Computed values

At the DFT-HSE06 level, zinc substituting for aluminum next to a missing aluminum atom in theta-aluminium oxide [C2/m] (in the lowest form on its migration path) (remark: the pair may not be bound; a rival form or path lies close; not checked against measurements) shows a relaxation volume in charge state -4 with the Fermi level at the valence band maximum of 6.4 Å^3 and an Ω_rel for q = -4 with EF at the conduction-band minimum of -22.7 Å^3.